VIr5 [Cmmm], (100) surface, 7.6 Å film; rMS-RPBEl (remark: doubtful: it includes the strain energy of another functional's geometry); surface energy γ: 3.44 J m⁻²
tetragonal PtNiRh<sub>2</sub>Ge<sub>2</sub> [P-4m2, no. 115]; r2SCAN; K<sub>0</sub>: 193 GPa
beta-NaN<sub>3</sub>, (11-20) surface plane, t<sub>film</sub> = 10.9 Å; PBEsol; E<sub>vac</sub> − E<sub>VBM</sub>: 5.39 eV
monoclinic Zn<sub>4</sub>Mg [C2/m, no. 12]; r2SCAN+D3(BJ)-ATM; density of states N(E) averaged over approximately E<sub>F</sub> ± 0.4 eV: 0.288 states/eV per atom
monoclinic MoTa<sub>3</sub> [P2<sub>1</sub>/m, no. 11], (010) surface plane, t<sub>film</sub> = 4.6 Å; r2SCAN+D3(BJ)+SOC; density of states N(E) averaged over approximately E<sub>F</sub> ± 0.2 eV: 1.184 states/eV per atom
Sr3Pd4Sb4 [Pmmm]; rev-vdW-DF2; density of states N(E) averaged over approximately E<sub>F</sub> ± 0.4 eV: 0.358 states/eV per atom
monoclinic Hf<sub>5</sub>ScC<sub>6</sub> [C2/m, no. 12], (010) surface plane, t<sub>film</sub> = 9.8 Å; HSE12s (remark: doubtful: it includes the strain energy of another functional's geometry); surface energy γ: 3.79 J m⁻²
NbRh8 [I4/mmm], (001) surface, 3.8 Å film; r2SCAN; mean distance to the closest neighbouring atom: 2.558 Å; film thickness (nucleus to nucleus): 1.792 Å; minimum interatomic distance: 2.525 Å
Cs2TaOCl5 [I4mm], neutral Ar interstitial, 36-atom cell, from the pure elements; r2SCAN; defect formation energy: 0.74 eV
NpAsS [P4/nmm]; MS1; density of states N(E) averaged over approximately E<sub>F</sub> ± 0.2 eV: 1.736 states/eV per atom; DOS spin polarization near E<sub>F</sub>: 89.03 %; largest on-site spin moment: 3.671 μB
CuRu<sub>2</sub>NbTa<sub>2</sub>, (110) film, thickness ≈ 8 Å, Co substituted for the outermost Ru; r2SCAN; density of states N(E) averaged over approximately E<sub>F</sub> ± 0.2 eV: 0.785 states/eV per atom
monoclinic AuSbTe [C2/c, no. 15], Bi<sub>Te</sub>, sublattice concentration 1/12; PBEsol; theoretical energy of the lowest unoccupied state relative to the highest occupied state: 0.000 eV
V7Cr [I4/mmm], (100) surface, 4.2 Å film; vdW-DF-C09 (remark: doubtful: it includes the strain energy of another functional's geometry); surface energy γ: 3.13 J m⁻²
BaPb3Cu4Te8 [I4mm]; PBEsol; formation energy from the elements: -0.31 eV per atom
Ga2Al6As5Sb3 [Cm], neutral As interstitial, 48-atom cell; r2SCAN; maximum displacement of a host atom from its unrelaxed position: 1.256 Å
monoclinic ZnMg<sub>2</sub>N<sub>2</sub> [C2/m, no. 12], (100) surface plane, t<sub>film</sub> = 18.5 Å; r2SCAN; surface energy γ: 1.30 J m⁻²
tetragonal MgSrBa<sub>2</sub> [P4/mmm, no. 123], (110) surface plane, t<sub>film</sub> = 15.3 Å; MS0 (remark: doubtful: it includes the strain energy of another functional's geometry); surface energy γ: 0.36 J m⁻²
tetragonal Ni<sub>3</sub>Pt<sub>2</sub>Co<sub>3</sub> [P-4m2, no. 115], Pt<sub>Ni</sub><sup>0</sup> (next to 4 Co, 4 Ni and 4 Pt), 32-atom host supercell; PBEsol; density of states N(E) averaged over approximately E<sub>F</sub> ± 0.4 eV: 1.222 states/eV per atom; DOS spin polarization near E<sub>F</sub>: -51.58 %; total magnetization of the cell: 31.68 μB; largest on-site spin moment: 1.832 μB
alpha-LiN<sub>3</sub>, (010) surface plane, t<sub>film</sub> = 11.5 Å; r2SCAN+rVV10; electron affinity (EA): 1.78 eV
rhombohedral LiSbS<sub>2</sub> [R-3, no. 148], V<sub>S</sub><sup>0</sup> (5-fold site), 48-atom supercell, referenced to the pure elements; PBEsol+D3(BJ); defect formation energy: 1.96 eV
delafossite CuYO<sub>2</sub> [R-3m, no. 166], Ga<sub>Cu</sub>, sublattice concentration 1/13; PET-OMat-S (machine-learned potential); ΔE<sub>sub</sub>: 0.05 eV
rhombohedral Ga<sub>2</sub>Zn<sub>2</sub>SrBa<sub>2</sub> [R-3m, no. 166], (11-20) surface plane, t<sub>film</sub> = 6.7 Å; r2SCAN; workfunction: 2.68 eV
cubic Pt<sub>12</sub>W [Im-3, no. 204], (001) surface plane, t<sub>film</sub> = 7.4 Å; EAM (force field); surface energy γ: 2.39 J m⁻²
trigonal Zn<sub>3</sub>Cu<sub>2</sub>Ni [P-3m1, no. 164]; optB86b-vdW; density of states N(E) averaged over approximately E<sub>F</sub> ± 0.4 eV: 0.345 states/eV per atom
trigonal GaInAsSb [P3m1, no. 156], (11-20) surface plane, t<sub>film</sub> = 4.3 Å; PBEsol; mean distance to the closest neighbouring atom: 2.501 Å; film thickness (nucleus to nucleus): 2.757 Å; minimum interatomic distance: 2.410 Å
Zr3Ti2TaN6 [C2/m], (010) surface, 4.7 Å film; PET-OMAD-S (machine-learned potential); surface energy γ: 2.69 J m⁻²
hexagonal In<sub>3</sub>Ti<sub>3</sub>Sc [P6<sub>3</sub>/m, no. 176], (10-11) surface plane, t<sub>film</sub> = 7.8 Å; HSE06 (remark: doubtful: it includes the strain energy of another functional's geometry); surface energy γ: 1.46 J m⁻²
ZnIrMg, (110) film, roughly 9 angstroms thick; WC; workfunction: 4.47 eV
orthorhombic Al<sub>2</sub>PAs [C222, no. 21], Sn<sub>As</sub> (site 2 of 2), sublattice concentration 1/18; r2SCAN (remark: doubtful); total magnetization of the cell: 1 μB; largest on-site spin moment: 0.181 μB
tetragonal TiPbO<sub>3</sub> [P4mm, no. 99], Fe<sub>Pb</sub>, sublattice concentration 1/8; PBEsol; total magnetization of the cell: 4 μB; largest on-site spin moment: 3.320 μB
Ba3NbCr2O9 [P-3m1], neutral Ba vacancy (site 2 of 2), 30-atom cell, from the pure elements; r2SCAN+rVV10 (remark: doubtful: the cell isn't fully relaxed); defect formation energy: 8.48 eV
Y6P5As [C2/m]; PBEsol; K<sub>0</sub>: 90 GPa